Task: estimate the r²SCAN ΔSCF on r²SCAN+rVV10 geometries result for a surface Al atom (bonded to 9 Al, and to Sn of the adsorbate; 0.1 Å above the adsorbate-free surface's top heavy atom) beside intact adsorbed Sn(NMe2)4 on bare Al(111) (coverage 0.91 per nm²) (remark: its lab check passed, but had no case like this; partly dissociated, with a bond stretched by over 18%; at best metastable, as a reacted form is lower).
Answer: core-level Al 2p3/2 binding energy (from the Fermi level, calibrated to one measured line) 72.56 eV, core-level Al 2p3/2 binding-energy shift (relative to the substrate's own line) -0.09 eV, initial-state part of the Al 2p3/2 shift (relative to the substrate's own line) -0.01 eV and final-state (screening) part of the Al 2p3/2 shift (relative to the substrate's own line) -0.08 eV